When the (1 0 0) face of HfTa2Al2 (P4/mbm, #127) (d_slab = 10.7 Å) is calculated with r²SCAN+SOC, the workfunction is 4.13 eV.
When the (1 1 0) face of Fe3Pt2Ni (P4/mmm, #123) (d_slab = 5.6 Å) is calculated with HSE06, the workfunction is 4.70 eV.
When a (110) film of Fe5CoNi4 (about 8 Å thick ({310} on the underlying tetragonal axes), with Mn for the outermost Fe) is calculated with r²SCAN, the workfunction is 3.94 eV.
When the (11-20) face of IrO3 (R-3c, #167) (d_slab = 4.8 Å) is calculated with vdW-DF2, the workfunction is 6.94 eV.
We ran SG4 on a slab model of the (101) surface of Ag2Cu3 (slab thickness of about 8 Å) and found that its workfunction is 4.25 eV.
We ran HSE06 on the (1 1 1) face of Pd2P (Fm-3m, #225) (d_slab = 16.3 Å) and found that its workfunction is 4.38 eV.
When the (1 1 0) face of ZrCoNiSn (F-43m, #216) (d_slab = 6.6 Å) is calculated with HSE06, the workfunction is 3.83 eV.
We ran rMS-RPBEl on the (10-10) surface of TaIrRh (P63/mmc) (7.6 Å film) and found that its workfunction is 3.73 eV.
We ran HISS on the (0 0 1) face of AuCu2 (I4_1/amd, #141) (d_slab = 23.0 Å) and found that its workfunction is 4.66 eV.
We ran PBEsol on a slab model of the (110) surface of HfPtNiIn (~9 Å thick, outermost In replaced by Ga) and found that its workfunction is 4.24 eV.
When the (10-10) face of Ba2Pt6GeAs (R-3m, #166) (d_slab = 7.7 Å) is calculated with r²SCAN, the workfunction is 3.96 eV.
We ran PBEsol on the (1 1 0) face of Ti3Ru2Pt (P4/mmm, #123) (d_slab = 4.4 Å) and found that its workfunction is 4.34 eV.
When the (1 1 0) face of Sr2In3Bi2 (C2/m, #12) (d_slab = 4.7 Å) is calculated with HSE06, the workfunction is 3.16 eV.
When a slab model of the (11-20) surface of NaTiS2 (~10 Å thick, outermost Na replaced by Ag) is calculated with PBEsol, the workfunction is 4.53 eV.
We ran LDA on the (1 0 1) face of ordered Mg0.8Zn0.2In (P4/mmm, #123) (d_slab = 9.4 Å) and found that its workfunction is 3.73 eV.
When a slab model of the (100) surface of IrSn4 (~13 Å thick, outermost Sn replaced by Ga) is calculated with r²SCAN, the workfunction is 4.24 eV.
When the (1 1 0) face of HfTe4 (P4/mcc, #124) (d_slab = 13.8 Å) is calculated with r²SCAN, the workfunction is 4.59 eV.
We ran r²SCAN+SOC on the (0 0 1) face of RhPt8Al2 (C2/m, #12) (d_slab = 5.9 Å) and found that its workfunction is 4.83 eV.
When the (1 0 0) face of SrPd2Si2 (I4/mmm, #139) (d_slab = 6.4 Å) is calculated with r²SCAN+SOC, the workfunction is 3.56 eV.
When a slab model of the (010) surface of TaMoSi (film thickness ca. 12 Å, Miller indices {100} in the underlying tetragonal lattice, Nb substitution at the outermost Ta positions) is calculated with vdW-DF2, the workfunction is 3.77 eV.
We ran TASK on a two-dimensional crystal of NbPtS2Se2 (Pm, #6) (3L) (remark: doubtful) and found that its workfunction is 5.02 eV.
We ran AM05 on the (1 1 0) face of Mg3TiNi4 (P4/mmm, #123) (d_slab = 10.5 Å) and found that its workfunction is 3.57 eV.
When the (1 0 1) face of Pd4Ag3 (I4/mmm, #139) (d_slab = 8.3 Å) is calculated with r²SCAN, the workfunction is 4.54 eV.
We ran vdW-DF-cx on the (1 1 0) face of CaMgLa2 (P4mm, #99) (d_slab = 13.0 Å) and found that its workfunction is 3.00 eV.